[r²SCAN+rVV10] a-In0.43Ga0.37Al0.13Zn0.07O1.47 (remark: a learned potential made the glass): k_min(300 K) in the Cahill-Pohl model = 0.99 W/mK, Cahill–Pohl κ_min(T → ∞) = 1.1 W/mK, longitudinal sound velocity = 5.30 km s⁻¹, S-wave velocity = 2.73 km s⁻¹
[r²SCAN+rVV10] a-Ti0.51Nb0.39Si0.1O2.19 (remark: a learned potential made the glass): k_min(300 K) in the Cahill-Pohl model = 0.99 W/mK, Cahill–Pohl κ_min(T → ∞) = 1.1 W/mK, longitudinal sound velocity = 5.31 km s⁻¹, S-wave velocity = 2.89 km s⁻¹
[r²SCAN+rVV10] a-Sn0.52Si0.26Zn0.22O1.78 (remark: a learned potential made the glass): k_min(300 K) in the Cahill-Pohl model = 0.95 W/mK, Cahill–Pohl κ_min(T → ∞) = 1.1 W/mK, longitudinal sound velocity = 5.09 km s⁻¹, S-wave velocity = 2.67 km s⁻¹
[r²SCAN+rVV10] a-Si0.82Al0.18O1.91 (remark: a learned potential made the glass): k_min(300 K) in the Cahill-Pohl model = 1.1 W/mK, Cahill–Pohl κ_min(T → ∞) = 1.2 W/mK, longitudinal sound velocity = 6.02 km s⁻¹, S-wave velocity = 3.57 km s⁻¹
[r²SCAN+rVV10] a-Hf0.6Al0.16Zr0.16La0.08O1.88 (remark: a learned potential made the glass): k_min(300 K) in the Cahill-Pohl model = 0.95 W/mK, Cahill–Pohl κ_min(T → ∞) = 1.1 W/mK, longitudinal sound velocity = 4.99 km s⁻¹, S-wave velocity = 2.66 km s⁻¹
[r²SCAN+rVV10] amorphous Sb18Se51Te31 (remark: a learned potential made the glass; its conductivities tend to be high): k_min(300 K) in the Cahill-Pohl model = 0.24 W/mK, Cahill–Pohl κ_min(T → ∞) = 0.25 W/mK, longitudinal sound velocity = 2.19 km s⁻¹, S-wave velocity = 1.15 km s⁻¹
[r²SCAN+rVV10] amorphous boron-carbon-nitrogen-hydrogen (40 at.% B, 26 at.% C, 29 at.% N and 5 at.% H, 2.965 g/cm3) (remark: a learned potential made the glass; the glass is under strong stress): k_min(300 K) in the Cahill-Pohl model = 1.9 W/mK, Cahill–Pohl κ_min(T → ∞) = 4.8 W/mK, longitudinal sound velocity = 13.8 km s⁻¹, S-wave velocity = 8.14 km s⁻¹
[r²SCAN+rVV10] a-As0.29Te0.71 (remark: a learned potential made the glass; its conductivities tend to be high): k_min(300 K) in the Cahill-Pohl model = 0.23 W/mK, Cahill–Pohl κ_min(T → ∞) = 0.23 W/mK, longitudinal sound velocity = 2.14 km s⁻¹, S-wave velocity = 1.13 km s⁻¹
[r²SCAN+rVV10] amorphous Si34Se66 (remark: a learned potential made the glass; its conductivities tend to be high): k_min(300 K) in the Cahill-Pohl model = 0.26 W/mK, Cahill–Pohl κ_min(T → ∞) = 0.26 W/mK, longitudinal sound velocity = 2.23 km s⁻¹, S-wave velocity = 1.25 km s⁻¹
[r²SCAN+rVV10] a-Ge0.26Sb0.17Se0.57 (remark: a learned potential made the glass; its conductivities tend to be high): k_min(300 K) in the Cahill-Pohl model = 0.29 W/mK, Cahill–Pohl κ_min(T → ∞) = 0.30 W/mK, longitudinal sound velocity = 2.41 km s⁻¹, S-wave velocity = 1.32 km s⁻¹
[r²SCAN+rVV10] a-Ge0.35Se0.65 (remark: a learned potential made the glass; its conductivities tend to be high): k_min(300 K) in the Cahill-Pohl model = 0.26 W/mK, Cahill–Pohl κ_min(T → ∞) = 0.27 W/mK, longitudinal sound velocity = 2.20 km s⁻¹, S-wave velocity = 1.22 km s⁻¹
[r²SCAN+rVV10] a-SiC (atomic ratio Si:C = 20:80, 3.013 g/cm3) (remark: a learned potential made the glass): k_min(300 K) in the Cahill-Pohl model = 1.8 W/mK, Cahill–Pohl κ_min(T → ∞) = 3.7 W/mK, longitudinal sound velocity = 12.5 km s⁻¹, S-wave velocity = 7.45 km s⁻¹